First-principles data

crystal	symmetry	method	remark	result	measured
Mg2Ga2S3Te2	P-3m1, no. 164	HSE06+D3	-	density ρ 4.167 g cm⁻³; mean NN distance 2.428 angstrom; unit-cell parameter a 3.934 angstrom; lattice parameter c 16.04 angstrom; Ga-site bond distance averaged over the first neighbor shell 2.187 angstrom	-
Ti3Pt3Ge2C	I-4m2	r2SCAN	-	density ρ 9.936 g cm⁻³; mean NN distance 2.487 angstrom; unit-cell parameter a 4.188 angstrom; lattice parameter c 16.88 angstrom; ⟨d_NN⟩ (C site, 4-fold coordination) 2.463 angstrom	-
TaTi2W3	P4/mmm, no. 123	r2SCAN	-	density ρ 14.15 g cm⁻³; mean NN distance 2.756 angstrom; unit-cell parameter a 3.192 angstrom; lattice parameter c 9.539 angstrom; ⟨d_NN⟩ (Ti site, 8-fold coordination) 2.754 angstrom	-
ordered In0.25Al0.75Sb0.25As0.75	P3m1, no. 156	r2SCAN	-	density ρ 4.358 g cm⁻³; mean NN distance 2.514 angstrom; unit-cell parameter a 4.166 angstrom; lattice parameter c 13.75 angstrom; ⟨d_NN⟩ (In site, 4-fold coordination) 2.611 angstrom	-
HfPtNiGa	F-43m, no. 216	r2SCAN	-	density ρ 13.68 g cm⁻³; mean NN distance 2.705 angstrom; unit-cell parameter a 6.247 angstrom; ⟨d_NN⟩ (Ga site, 8-fold coordination) 2.705 angstrom	-
Mo4InGeC2	P-6m2, no. 187	r2SCAN	-	density ρ 8.843 g cm⁻³; mean NN distance 2.295 angstrom; unit-cell parameter a 3.139 angstrom; lattice parameter c 13.10 angstrom; ⟨d_NN⟩ (In site, 12-fold coordination) 3.064 angstrom	-
Te3Se5O18	R3, no. 146	r2SCAN+D3(BJ)	-	density ρ 5.296 g cm⁻³; mean NN distance 1.785 angstrom; unit-cell parameter a 9.057 angstrom; lattice parameter c 14.11 angstrom; Te–neighbour distance averaged over the 4 closest atoms 1.995 angstrom; Se–neighbour distance averaged over the 4 closest atoms 1.828 angstrom	-
Ba4LiZn	P4/mmm, no. 123	r2SCAN	-	density ρ 3.654 g cm⁻³; mean NN distance 3.650 angstrom; unit-cell parameter a 4.246 angstrom; lattice parameter c 15.67 angstrom; ⟨d_NN⟩ (Li site, 8-fold coordination) 3.759 angstrom	-
AlIn3SnO8	Cm	r2SCAN	-	density ρ 5.823 g cm⁻³; mean NN distance 1.963 angstrom; unit-cell edge length b 3.258 angstrom; lattice parameter c 10.10 angstrom; β (conventional cell) 124.4 deg; In–neighbour distance averaged over the 4 closest atoms 2.101 angstrom	-
CuNb2O6	P-1, no. 2	PBEsol	not the ground state	density ρ 5.157 g cm⁻³; mean NN distance 1.865 angstrom; unit-cell parameter a 3.857 angstrom; unit-cell edge length b 5.144 angstrom; lattice parameter c 6.426 angstrom; Nb–neighbour distance averaged over the 5 closest atoms 1.963 angstrom	CuNb2O6 (phase not stated): density = 5.6 g/cm³
InBr2Cl	C2	HSE06+D3	-	density ρ 4.147 g cm⁻³; mean NN distance 2.611 angstrom; unit-cell parameter a 6.628 angstrom; unit-cell edge length b 11.66 angstrom; lattice parameter c 6.730 angstrom; β (conventional cell) 107.3 deg	-
LaAu2Cd	Fm-3m, no. 225	PBEsol	-	density ρ 12.01 g cm⁻³; mean NN distance 3.072 angstrom; unit-cell parameter a 7.094 angstrom; ⟨d_NN⟩ (La site, 8-fold coordination) 3.072 angstrom	-
CaInICl2	Cmc21, no. 36	r2SCAN	-	density ρ 3.572 g cm⁻³; mean NN distance 2.897 angstrom; unit-cell parameter a 4.303 angstrom; unit-cell edge length b 14.69 angstrom; lattice parameter c 10.38 angstrom; Cl–neighbour distance averaged over the 2 closest atoms 2.743 angstrom	-
BaPb2N2	P-3m1, no. 164	HSE06	-	density ρ 8.548 g cm⁻³; mean NN distance 2.502 angstrom; unit-cell parameter a 3.640 angstrom; lattice parameter c 9.817 angstrom; ⟨d_NN⟩ (Pb site, 4-fold coordination) 2.736 angstrom	-
Au2MnGeSe4	I-42m, no. 121	r2SCAN	-	density ρ 6.901 g cm⁻³; mean NN distance 2.476 angstrom; unit-cell parameter a 5.821 angstrom; lattice parameter c 11.89 angstrom; Au–neighbour distance averaged over the 4 closest atoms 2.593 angstrom	-
Cu3TaS2Te2	Cmm2, no. 35	r2SCAN	-	density ρ 6.087 g cm⁻³; mean NN distance 2.396 angstrom; unit-cell parameter a 7.975 angstrom; unit-cell edge length b 8.301 angstrom; lattice parameter c 5.694 angstrom; ⟨d_NN⟩ (Ta site, 2-fold coordination) 2.306 angstrom	-
CaLaZn3In	P3m1, no. 156	PBEsol	-	density ρ 5.908 g cm⁻³; mean NN distance 2.836 angstrom; unit-cell parameter a 4.597 angstrom; lattice parameter c 7.525 angstrom; ⟨d_NN⟩ (Ca site, 14-fold coordination) 3.330 angstrom	-
BiInSb2S6	R3m, no. 160	r2SCAN+D3(BJ)	-	density ρ 5.207 g cm⁻³; mean NN distance 2.680 angstrom; unit-cell parameter a 3.901 angstrom; lattice parameter c 55.16 angstrom; S-site bond distance averaged over the first neighbor shell 2.762 angstrom	-
Cu3Al	P63/mmc, no. 194	r2SCAN	-	density ρ 7.488 g cm⁻³; mean NN distance 2.566 angstrom; unit-cell parameter a 5.159 angstrom; lattice parameter c 4.188 angstrom; closest interatomic contact involving copper 2.563 angstrom	-
La4CuAl	P4/mmm, no. 123	PBEsol	-	density ρ 6.590 g cm⁻³; mean NN distance 3.155 angstrom; unit-cell parameter a 3.772 angstrom; lattice parameter c 11.44 angstrom; ⟨d_NN⟩ (Al site, 8-fold coordination) 3.185 angstrom	-
In2BiO2	Fmmm, no. 69	r2SCAN	-	density ρ 8.173 g cm⁻³; mean NN distance 2.439 angstrom; In–neighbour distance averaged over the 4 closest atoms 2.172 angstrom	-
KNa2InCl6	R-3, no. 148	r2SCAN	-	density ρ 2.446 g cm⁻³; mean NN distance 2.640 angstrom; unit-cell parameter a 7.295 angstrom; lattice parameter c 18.23 angstrom; ⟨d_NN⟩ (Na site, 9-fold coordination) 3.250 angstrom	-
AgCuAl2	I4/mmm, no. 139	r2SCAN	-	density ρ 6.323 g cm⁻³; mean NN distance 2.735 angstrom; unit-cell parameter a 3.962 angstrom; lattice parameter c 7.541 angstrom; ⟨d_NN⟩ (Al site, 12-fold coordination) 2.757 angstrom	-
Cs3ZnF6	P-1, no. 2	PBEsol	-	density ρ 4.758 g cm⁻³; mean NN distance 2.254 angstrom; unit-cell parameter a 6.477 angstrom; unit-cell edge length b 6.485 angstrom; lattice parameter c 6.618 angstrom; ⟨d_NN⟩ (Cs site, 6-fold coordination) 2.994 angstrom	-